Sc3NiZn2 (space group P4/mmm) | MACE-MPA-0 (machine-learned potential) (remark: without LO-TO splitting) | highest zone-center phonon: 212 cm⁻¹
Sn7In6 (space group #166) | PBEsol | density of states within about 0.4 eV of the Fermi level: 0.498 states/eV per atom